When TaMg₂N₃ (C2/c) (absolute temperature 300 K) is calculated with r2SCAN, the median phonon group velocity (heat-carrying modes, κ_max direction) is 3.2 km/s and the κ-weighted median phonon lifetime for transport along the most conductive direction is 44 ps. When FeCoCaF₆ (P4₂nm) is calculated with r2SCAN+U and HSE06, the static relative permittivity is 7.1. When Tl₂MnF₅·H₂O (Cmcm) is calculated with r2SCAN+U+rVV10, the specific heat capacity at constant volume cV (T = 298 K) is 0.367 J/g·K. When YPS (Pnma) is calculated with r2SCAN, the energy above the ground-state hull is 0.0 meV per atom, the cohesive energy of the solid is 5.29 eV/atom and the ρ is 4.20 g/cm³. We ran r2SCAN+rVV10 on Ba₄AsPO (Cmcm) and found that its percent change in lattice parameter a per 1% change in volume is 0.30, its percent change in lattice parameter b per 1% change in volume is 0.40 and its % change in c per 1% change in cell volume is 0.31. When n-type conduction in Ca₆GeO₈ (Fm3̄m) is calculated with HSE06+SOC, the Seebeck coefficient (1e+18 cm⁻³ doping, 300 K) is -382 uV/K, the Seebeck coefficient (1e+19 cm⁻³ doping, 300 K) is -193 uV/K and the Seebeck coefficient (1e+20 cm⁻³ doping, 300 K) is -59 uV/K. We ran PBEsol+SOC on L12 TiIr3 (Pm-3m) and found that its resistivity temperature coefficient α at 300 K is 0.37 % per K, its electrical resistivity at 77 K is 1.8 uOhm cm, its 8 nm wire resistivity at 300 K along the best of three axes is 24 uOhm cm, its current-weighted MFP at 300 K is 7.5 nm, its Drude relaxation time at 300 K is 12 fs and its electron thermal conductivity ke at 300 K (WF law) is 57 W/mK. We ran r2SCAN on BaSrBiSbO6 (R3) and found that its elastic constant C15 is -14.9 GPa. We ran r2SCAN on Ca3Si2As4 (C2/c) (at 600 K) and found that its lattice thermal conductivity along the a axis is 2.3 W/mK, its phonon thermal conductivity along b is 2.0 W/mK and its lattice thermal conductivity κl in the c direction is 2.3 W/mK. When CoSO4 (Pnma) is calculated with r2SCAN+U (remark: without LO-TO splitting), the ω_max(Γ) is 1216 cm^-1. We ran r2SCAN on Nb₄BaO₆ (P4/mmm) (absolute temperature 300 K) and found that its median group velocity of heat-carrying phonons along the direction of lowest thermal conductivity is 2.2 km/s and its median heat-carrier lifetime in the least thermally conductive direction is 19 ps. When CuSiAsS (R3m) is calculated with r2SCAN, the specific heat capacity at constant volume cV (T = 298 K) is 0.441 J/g·K. We ran r2SCAN+U on Ba2CrNbO6 (P63/mmc) and found that its average phonon frequency of the Ba atoms is 109 cm^-1, its average phonon frequency of the Cr atoms is 313 cm^-1, its average phonon frequency of the Nb atoms is 254 cm^-1 and its average phonon frequency of the O atoms is 405 cm^-1. When holes in Ba2MgUO6 (Fm-3m) is calculated with r2SCAN+SOC (remark: The holes are so heavy that they may hop rather than move in bands, which the calculation assumes), the Seebeck coefficient (1e+18 cm⁻³ doping, 900 K) is 856 uV/K, the Seebeck coefficient (1e+19 cm⁻³ doping, 900 K) is 658 uV/K, the Seebeck coefficient (1e+20 cm⁻³ doping, 900 K) is 459 uV/K and the Seebeck coefficient (1e+21 cm⁻³ doping, 900 K) is 258 uV/K. We ran r2SCAN+SOC on n-type conduction in KSe₃ (C2) (remark: The undoped crystal's own electrons and holes change the coefficient by 10 μV/K or more up to 10¹⁸ per cm³ at 600 K and up to 10¹⁹ at 900 K, and the second set's often at heavier doping and lower temperature too. Those values hang on the gap, and on giving electrons and holes the same relaxation time. r2SCAN usually makes a gap too narrow. HSE06 gives these bands a gap of 1.12 eV) and found that its Seebeck coefficient (1e+18 cm⁻³ doping, 300 K) is -489 uV/K, its Seebeck coefficient (1e+19 cm⁻³ doping, 300 K) is -300 uV/K, its Seebeck coefficient (1e+20 cm⁻³ doping, 300 K) is -154 uV/K and its Seebeck coefficient (1e+21 cm⁻³ doping, 300 K) is -50 uV/K. When ilmenite-type TiSnO3 (R-3) is calculated with r2SCAN and r2SCAN+rVV10, the ε∞ is 5.72, the ionic dielectric constant ε_ion is 17.1, the refr. index is 2.39, the birefringence δ is 0.218, the below-gap reflectance is 0.168 and the clamped-ion polarisability is 11.1 Å³ per formula unit. When Al₄Fe₃Mn (P4/mmm) is calculated with r2SCAN, the phonon cut-off frequency ν_max is 419 cm^-1, the phonon band center is 249 cm^-1, the TD derived from the average phonon frequency is 478 K, the max. phononic bandgap width is 0 cm^-1, the energy of zero-point lattice vibrations is 46.3 meV per atom and the specific heat capacity at constant volume cV (T = 298 K) is 0.531 J/g·K. When In₂Mg₃F₈ (C2/m) is calculated with r2SCAN+rVV10 (remark: without LO-TO splitting), the ω_max(Γ) is 512 cm^-1. When n-type conduction in perovskite ZnGeO₃ (Pnma) is calculated with r2SCAN+SOC, the Seebeck coefficient (1e+18 cm⁻³ doping, 900 K) is -463 uV/K, the Seebeck coefficient (1e+19 cm⁻³ doping, 900 K) is -269 uV/K and the Seebeck coefficient (1e+20 cm⁻³ doping, 900 K) is -105 uV/K. When MgK₄Br₆ (R3̄c) is calculated with r2SCAN+rVV10, the average phonon frequency of the K atoms is 107 cm^-1, the average phonon frequency of the Mg atoms is 213 cm^-1 and the average phonon frequency of the Br atoms is 89 cm^-1. When Gd₄Na₅Si₄O₁₆F (I4̄) (absolute temperature 300 K) is calculated with r2SCAN, the median free path ℓ of the phonons that carry heat is 11 nm, the median group velocity of heat-carrying phonons is 2.7 km/s and the thermal-conductivity-weighted median phonon lifetime is 3.8 ps. We ran r2SCAN on In₂ZnAg₉ (P4/mmm) and found that its plasma energy ħω_p is 7.6 eV, its root-mean-square Fermi velocity is 1.20 ×10⁶ m/s, its N_↑(EF) + N_↓(EF) is 0.27 per eV per atom, its λep is 0.34, its transport e-ph coupling strength (λtr) is 0.35 and its phonon energy ħω where cumulative λtr(ω) reaches λtr/2 is 9.1 meV. We ran r2SCAN+SOC on n-type conduction in cubic TiS₂ (remark: The undoped crystal's own electrons and holes change the coefficient by 10 μV/K or more up to 10¹⁹ per cm³ at 300 K, up to 10²⁰ at 600 K and up to 10²⁰ at 900 K, and the second set's often at heavier doping and lower temperature too. Those values, of which some even have their sign reversed, hang on the gap, and on giving electrons and holes the same relaxation time. r2SCAN usually makes a gap too narrow. HSE06 gives these bands a gap of 0.23 eV) and found that its Seebeck coefficient (1e+18 cm⁻³ doping, 600 K) is -3 uV/K, its Seebeck coefficient (1e+19 cm⁻³ doping, 600 K) is -15 uV/K, its Seebeck coefficient (1e+20 cm⁻³ doping, 600 K) is -94 uV/K and its Seebeck coefficient (1e+21 cm⁻³ doping, 600 K) is -68 uV/K. When Na₂HPO₄·H₂O (P1̄) is calculated with HSE06, the ε∞ is 2.22, the refr. index is 1.49, the birefringence δ is 0.043, the below-gap reflectance is 0.039 and the clamped-ion polarisability is 7.58 Å³ per formula unit.